First-principles data

Within rev-vdW-DF2, the band of the antisymmetric C-H stretch of CH3 bonded to C (6 modes per cell) at the reacting site after the step O-H* + Hf(NEtMe)4 → O-Hf(NEtMe)3* + HNEtMe on silicon (100)-(2×1) surface with one OH group and one hydrogen atom per dimer and the groups lined up on one side of the row (1.2 nm² cell) (remark: the product may have lower forms) is found to have a mean length of the bonds involved in the stretch of 1.102 Å.